Calculated properties

## orthorhombic IrNi<sub>5</sub> [Amm2, orthorhombic], (010) slab, 5.1 Å thick layer
DFT-LDA results
density of states within about 0.2 eV of the Fermi level: 2.106 states/eV per atom
spin polarisation near the Fermi level: -52.34 %
largest spin moment on one atom: 0.834 μB

## tetragonal Y<sub>2</sub>ScCu<sub>3</sub> [P4/mmm, tetragonal]
r2SCAN+D3(BJ)-ATM results
density of states within about 0.2 eV of the Fermi level: 0.582 states/eV per atom

## tetragonal Sc<sub>2</sub>PdCu [P4/mmm, tetragonal], (110) slab, 6.9 Å thick layer
GGA-PBEsol results
density of states within about 0.2 eV of the Fermi level: 0.924 states/eV per atom

## HfZrZn4 [Immm], (100) surface, 8.5 Å film
GGA-PBEsol results
density of states within about 0.2 eV of the Fermi level: 1.053 states/eV per atom

## rhombohedral V<sub>4</sub>Mo [R-3m, rhombohedral], (0001) slab, 4.3 Å thick layer
DFT-LDA results
density of states within about 0.2 eV of the Fermi level: 1.161 states/eV per atom

## rhombohedral ordered InAs<sub>0.4</sub>Sb<sub>0.6</sub> [R-3m, rhombohedral], (11-20) slab, 4.1 Å thick layer
DFT-LDA results
density of states within about 0.2 eV of the Fermi level: 0.289 states/eV per atom

## hexagonal MgAu<sub>2</sub>Ga [P6<sub>3</sub>/mmc, hexagonal], (10-10) slab, 3.8 Å thick layer
GGA-PBEsol results
remark: doubtful
density of states within about 0.2 eV of the Fermi level: 0.352 states/eV per atom

## tetragonal Y<sub>3</sub>Zn<sub>2</sub>Ga [P4/mmm, tetragonal]
TASK results
density of states within about 0.2 eV of the Fermi level: 0.577 states/eV per atom

## tetragonal CoPt<sub>4</sub> [I4/m, tetragonal], (110) slab, 12.9 Å thick layer
r²SCAN results
density of states within about 0.2 eV of the Fermi level: 1.053 states/eV per atom
spin polarisation near the Fermi level: -21.83 %
largest spin moment on one atom: 2.219 μB

## VMo [Pm-3m], (110) surface, 8.6 Å film
r²SCAN results
density of states within about 0.2 eV of the Fermi level: 0.884 states/eV per atom

## MgRh2Al [P4/mmm], (110) surface, 6.4 Å film
r²SCAN results
remark: doubtful
density of states within about 0.2 eV of the Fermi level: 0.556 states/eV per atom

## IrPt3Sb8 [R-3], (0001) surface, 7.5 Å film
MS-B86bl results
density of states within about 0.2 eV of the Fermi level: 0.560 states/eV per atom